Calculated properties

| Formula | Space group | Theory | Calculated min. direct gap [eV] |
|---|---|---|---|
| Ge2V2O7 | C2/c | HSE06 | 3.47 |